Simulation summary

Formula; Symmetry; Case; Functional; Remark; Result; experiment
Hf2Se3Te; P3m1; -; rVV10; -; frequency of the lowest Γ-point optical mode (negative values denote imaginary frequencies) 20.61 cm^-1; -
Tl₃InF₄; #107; -; rVV10; -; average volume per atom 21.1 Å^3/atom; -
AgPtCu; #129; in the CoPtCu lattice; PBEsol+SOC; -; density of states within about 0.2 eV of the Fermi energy 0.397 states/eV per atom; -
Cs₂LiYI₆; #225; -; SevenNet-0 (machine-learned potential); -; average volume per atom 44.0 Å^3/atom; -
WMo₂S₅Te; #156; biaxial ε_∥ = +0.5%, (0001) plane; r²SCAN+D3(BJ); -; "E_strain 0.752 meV per atom; mean in-plane normal stress in the tension-positive convention 1.244 GPa"; -
V₄AuSnC₂; #187; -; r2SCAN meta-GGA; -; "phonon contribution to the basal-plane electrical resistivity at room temperature 38.12 uOhm cm; ρ_c (phonon-limited, 300 K) 195.7 uOhm cm; λ_ep 0.549; electronic mean free path ℓ at room temperature 2.928 nm"; -
Cs₂HgI; #63; -; HSE06 hybrid DFT; -; formation energy from the elements -0.96 eV/atom; -
TiMoSi₃C₅; #156; -; vdW-DF3-opt2; -; density of states within about 0.2 eV of the Fermi energy 0.330 states/eV per atom; -
Rb₂LiIrBr₆; #164; biaxial ε_∥ = -1.2%, (112̄0) plane; RS-DDH; -; calculated band gap E_g 4.13 eV; -
zircon-type ScAsO4; I41/amd; -; HSE06 hybrid DFT; -; average volume per atom 11.6 Å^3/atom; -
ordered Hf₀.₅Ti₀.₅SiC₂; #156; -; HSE06 hybrid DFT; -; m_e* 0.58 mₑ; -
Mo₄WRu; #123; -; MACE-MPA-0 (machine-learned potential); -; average volume per atom 15.5 Å^3/atom; -
Si; Ia-3; +1.5% biaxial strain in the (110) plane; r2SCAN meta-GGA; -; calculated band gap E_g 0.00 eV; unstrained Si (BC8, Ia-3): band gap 0.03 eV (direct)
Zr₂PtH₂; #139; -; GGA-PBEsol; -; incompressibility 159 GPa; -
Zr₂N; #141; -; SevenNet-0 (machine-learned potential); -; average volume per atom 16.8 Å^3/atom; -
LiTaOsSi; #216; -; GGA-PBEsol; -; ε(0) 35.5; -
HfSn₂Te₆; #164; -; DFT-LDA; -; density of states within about 0.2 eV of the Fermi energy 0.383 states/eV per atom; -
ordered Ba₀.₅Sr₂.₅MgAg₂; #139; -; GGA-PBEsol; without LO-TO splitting; highest-frequency Γ mode without LO–TO splitting 163 cm^-1; -
HfRu2B2; I4/mmm; at 8 GPa; GGA-PBEsol; -; average volume per atom 11.5 Å^3/atom; -
ordered Mg₀.₄Cd₀.₆Se; #166; [11̄00], [112̄0] shear strain component = +5.4%; r2SCAN meta-GGA; -; "E_strain 7.686 meV per atom; shear stress σ_s 2.067 GPa"; -
ordered CsSr₀.₅Ca₀.₅Br₃; #225; -; MS0; -; m_e* 0.38 mₑ; -
Ni₃In; #194; biaxial ε_∥ = +3%, (112̄0) plane; WC; -; magnetic moment 0.13 Bohr magnetons per atom; -
lithium triniobate; #8; -; SevenNet-0 (machine-learned potential); -; formation energy from the elements -2.51 eV/atom; -
BaMg₂Cu₂; #139; under uniaxial strain of -1.5% in the [001] direction; PET-OMat-S (machine-learned potential); -; frequency of the lowest Γ-point optical mode (negative values denote imaginary frequencies) 91.14 cm^-1; -